{"compound": "YbCuIn₂", "space_group": "Cmcm", "method": "HSEsol", "remark": "doubtful", "density of states within about 0.2 eV of the Fermi energy [states/eV per atom]": 0.256}
{"compound": "Ti₂MoS₂Se₄", "space_group": "P3m1", "method": "rVV10", "formation enthalpy [eV/atom]": -0.90}
{"compound": "C32H34N2O2S2", "space_group": "P-1", "system": "at 4.5 GPa", "method": "r2SCAN+rVV10", "calculated band gap [eV]": 0.87}
{"compound": "VPtSe₂Te₂", "system": "ultrathin sheet, at the lattice parameters of TaPtSe₂Te₂", "method": "GGA-PBEsol", "mean NN distance [Å]": 2.521, "thickness excluding van der Waals radii [Å]": 3.508, "average of the 8 shortest interatomic distances from the V site [Å]": 2.714}
{"compound": "CdGa₄P₄Se", "space_group": "R3m", "system": "at the lattice parameters of CdGa₄As₄Se", "method": "GGA-PBEsol", "electron effective mass m* [m_e]": 0.05}
{"compound": "BaIrGe", "space_group": "P4/nmm", "method": "HSE", "density of states within about 0.2 eV of the Fermi energy [states/eV per atom]": 0.549}
{"compound": "Ti₂Co₂Cu₂InAl", "space_group": "P4̄m2", "method": "r²SCAN", "formation enthalpy [eV/atom]": -0.26}
{"compound": "double perovskite Cs₂ScAgBr₆", "method": "r²SCAN", "directional harmonic mean hole mass ⟨1/mh*⟩⁻¹ [m_e]": 0.715}
{"compound": "monteponite (cadmium(II) oxide)", "system": "+2% biaxial (001) strain at constant perpendicular cell length", "method": "r²SCAN", "density of states within about 0.2 eV of the Fermi energy [states/eV per atom]": 0.079, "E_strained − E_unstrained [meV/atom]": 9.644, "half-trace of the in-plane stress tensor (compression negative) [GPa]": 5.814}
{"compound": "β-PbO", "space_group": "Pbcm", "system": "-0.8% uniaxial strain along [001]", "method": "GLLB-SC", "directional harmonic mean hole mass ⟨1/mh*⟩⁻¹ [m_e]": 4.027}
{"compound": "Mg₄SSe₃", "space_group": "Pmm2", "method": "DD-PBE0", "calculated minimum vertical band gap [eV]": 4.298}
{"compound": "TiCrMo₂C₂N₂", "space_group": "P3̄m1", "method": "r²SCAN", "a-axis length [Å]": 2.845, "length of lattice vector c [Å]": 22.15, "crystallographic density Dx [g/cm^3]": 7.352, "mean NN distance [Å]": 2.116}
{"compound": "C₂Cl₄N₃P", "space_group": "Cmcm", "system": "under 8 GPa pressure", "method": "r2SCAN+D3(BJ)", "longest Cl–X distance (X = first-shell neighbor) [Å]": 1.944, "ΔV/V0 [%]": -22.11}
{"compound": "BaPbTi₂O₆", "space_group": "Amm2", "system": "under 5 GPa pressure", "method": "HSE", "calculated minimum vertical band gap [eV]": 3.451}
{"compound": "MnCo", "space_group": "Pm3̄m", "method": "MS1", "density of states within about 0.2 eV of the Fermi energy [states/eV per atom]": 0.692, "average band velocity magnitude at EF [10⁵ m/s]": 3.839, "spin polarisation near the Fermi level [%]": 79.78, "largest atomic spin magnetic moment [μB]": 3.012}
{"compound": "Ba₄Se₃", "space_group": "R3̄m", "method": "optPBE-vdW", "volume per atom [A^3/atom]": 42.0}
{"compound": "Y₂Pt₂O₅", "space_group": "P4₂/m", "method": "optB88-vdW", "calculated minimum vertical band gap [eV]": 2.115}
{"compound": "VSn₂S₄Se₂", "space_group": "Cm", "system": "AFM, alternating (010) planes", "method": "rVV10", "net spin moment [μB per atom]": 0.00}
{"compound": "Ni₉GeSb₂", "space_group": "P4/mmm", "method": "GGA-PBEsol", "formation enthalpy [eV/atom]": -0.22}
{"compound": "In2Ga2AsSb3", "space_group": "R-3m", "system": "-2.25% uniaxial strain along [0001]", "method": "HSE", "calculated band gap [eV]": 0.00}
{"compound": "NiV₂Se₆", "space_group": "C2/m", "method": "r²SCAN", "density of states within about 0.2 eV of the Fermi energy [states/eV per atom]": 0.289}
{"compound": "PdCu₂Sn₄", "space_group": "C2/m", "method": "PET-OMAD-S (machine-learned potential)", "formation enthalpy [eV/atom]": -0.20}
{"compound": "ZrSnPtSe₆", "space_group": "P3m1", "system": "biaxially strained by +1% in the (0001) plane", "method": "LDA", "density of states within about 0.2 eV of the Fermi energy [states/eV per atom]": 0.182, "E_strained − E_unstrained [meV/atom]": 1.977, "half-trace of the in-plane stress tensor (compression negative) [GPa]": 1.431}
{"compound": "ZrNbO₄", "space_group": "R3̄m", "method": "PET-MAD-S 1.6 (machine-learned potential)", "volume per atom [A^3/atom]": 10.6}